[PBEsol] Co4NiCu3 [R-3m]: heat of formation = 0.13 eV per atom
[HSE06] Zr2NbFe2 [Immm]: heat of formation = 0.44 eV per atom
[vdW-DF-cx] SrTa2Sb2O11 [Cm] (remark: doubtful: it includes the strain energy of another functional's geometry): heat of formation = -2.16 eV per atom
[PET-OMat-S (machine-learned potential)] HgCuBrI [P3m1]: heat of formation = -0.23 eV per atom
[PBEsol] Y8InSb3Te4 [R-3m]: heat of formation = -1.23 eV per atom
[BLYP] Li6Cu2In [Immm] (remark: doubtful: it includes the strain energy of another functional's geometry): heat of formation = -0.15 eV per atom
[r²SCAN] Sn3Se4 [P2_1/c] (remark: doubtful: it includes the strain energy of another functional's geometry): heat of formation = -0.33 eV per atom
[rVV10] C14H20CuF12N2O2 [P2/c]: heat of formation = -0.71 eV per atom
[rVV10] SrScAgTe3 [Cmcm] (remark: doubtful: it includes the strain energy of another functional's geometry): heat of formation = -1.03 eV per atom
[r²SCAN] MgY2Ni4Ge3 [P-4m2]: heat of formation = -0.65 eV per atom
[PET-OMat-S (machine-learned potential)] NiPt4Al5 [P3m1]: heat of formation = -0.47 eV per atom
[AM05] Ti3Ge [Pm-3n]: heat of formation = -0.48 eV per atom
[r²SCAN] PtTe [P4_2/m]: heat of formation = -0.34 eV per atom
[PET-OMat-S (machine-learned potential)] In4Al2NAs5 [P3m1]: heat of formation = -0.22 eV per atom
[HSE06] SnGeS3 [P-31m] (remark: doubtful: it includes the strain energy of another functional's geometry): heat of formation = -0.24 eV per atom
[rSCAN] ZrTiPt2Si2 [P-4m2]: heat of formation = -1.05 eV per atom